Calculated properties

Task: estimate the rev-vdW-DF2 result for the band of the Si-O stretch of O bonded to Hf and Si (the lower in wavenumber of 2 such; one mode per cell) at the reacting site after the step (O)2Hf(NEtMe)2* + H2O → (O)2Hf(NEtMe)(OH)* + HNEtMe (earlier: Hf(NEtMe)4 binds at O-H and loses NEtMe as HNEtMe, then the grafted group loses NEtMe as HNEtMe to another O-H) on a-SiO2 (4.1 OH/nm²) (1.5 nm² surface cell) (remark: not checked against measurements; one small patch, and a learned potential made the glass; the product may have lower forms).
Answer: infrared intensity (per cell, field normal to the surface) 11 km/mol

Q: What does r²SCAN give for the complex formed by Ga replacing Si and a C-on-Si antisite (Ga_Si–C_Si) in 4H-silicon carbide (4H polytype, charge -1, on the Si site with 4 C at 1.89 to 1.90 Å and the Si site with 4 C at 1.88 to 1.89 Å, atom: C with 3 Si at 1.83 to 1.84 Å and 1 Ga at 1.98 Å, 2.0 Å from the defect)?
A: The Bader charge of C (ground state) is -2.57 e and the change in the Bader charge of C (from the perfect crystal) is 0.20 e.

Task: estimate the HSE result for the complex formed by Hf replacing Y and Hf replacing Y (Hf_Y–Hf_Y) in C-type yttrium oxide (charge -1, spin 1/2, on the Y site with 6 O at a mean 2.28 Å and the Y site with 6 O at a mean 2.28 Å, about C1 symmetry, nucleus: Y with 6 O at 2.22 to 2.40 Å, 3.8 Å from the atom with the most spin) (remark: hardly checked against measurements for such a metal; the orbital term is left out, and may be large; the isotropic part lacks core polarization).
Answer: principal ⁸⁹Y hyperfine value (smallest in size) -23.2 MHz, principal ⁸⁹Y hyperfine value (middle in size) -24.2 MHz and principal ⁸⁹Y hyperfine value (largest in size) -32.9 MHz

Q: What does r²SCAN give for the tetragonal (P42/nmc) phase of Hf0.5Zr0.5O2 doped with Sr on 6.25% of cation sites, with 3.12% of the O sites vacant for charge compensation (epitaxially strained to the (111) plane of the polar phase at 0% biaxial strain, in its own lowest-energy orientation, single Hf15Zr15Sr2O62 SQS) (remark: the same calculation in r2SCAN+rVV10 missed its lab check; the tetragonal cell is distorted, and is tetragonal only on average)?
A: The energy relative to the polar Pca21 film is -13.9 meV per formula unit.

Q: What does HSE give for N replacing O (N_O) in ZrSiO4 (zirconium silicate) (space group I41/amd, tetragonal) (charge +2, spin 1/2, about C1 symmetry, nucleus: Zr with 7 O at 2.02 to 2.45 Å and 1 N at 2.21 Å, 2.21 Å from the atom with the most spin) (remark: a lower, rearranged state exists; the isotropic part lacks core polarization)?
A: The axial ⁹¹Zr hyperfine coupling b (A∥ = a + 2b) is -0.71 MHz.

Task: estimate the LDA result for AlN with dual cation substitution by Mg (16.7%) and Hf (16.7%) in the layered-hexagonal (h-BN-type) phase, layers held planar (Al32Mg8Hf8N48 SQS supercell, one configuration, coherent with wurtzite (0001) at -3% biaxial strain) (remark: not checked against measurements).
Answer: lattice constant a 3.122 Å and lattice constant c 4.604 Å

Task: estimate the RPBE//r²SCAN+rVV10 result for the etch step (*Ge)2(*GeCl)SiCl + Cl(g) → (*Ge)2SiCl2 + *GeCl• (Cl• breaking the Si-Ge dimer bond, from the Si side) on (100)-(2×1) Si0.5Ge0.5 with one Cl on each dimer atom (Si site with initial d(Si–Cl) = 2.04 Å and d(Si–Ge) = 2.38, 2.39, 2.46 Å, 1.22 nm² supercell) (remark: r2SCAN+rVV10 missed its lab check on barriers; its electronic state is in doubt; one random arrangement of the alloy; semilocal DFT tends to lower or remove radicals' barriers; without the halogen atom's spin-orbit coupling).
Answer: transition-state energy (relative to the separated reactants) -0.97 eV

Q: What does optB86b-vdW on r²SCAN geometries give for Mn interstitial migration in ZrC (zirconium carbide) (space group Fm-3m, cubic) (remark: not checked against measurements)?
A: The migration barrier (in all three dimensions) is 0.88 eV and the solution energy at the highest saddle (against bulk Mn) is 6.65 eV.